Simulation summary

tetragonal Ca4As2O(101) grown on α-Mg3Sb2(01-11), coincidence cell 2 by r²SCAN+rVV10 with HSE06 band edges => valence offset (film less substrate) 0.529 eV, conduction offset (film less substrate) 1.87 eV
monoclinic ZnV2O6(10-1) grown on rhombohedral Al4C3(0001) by r²SCAN+rVV10 with HSE06 band edges => valence offset (film less substrate) -2.68 eV, conduction offset (film less substrate) -1.24 eV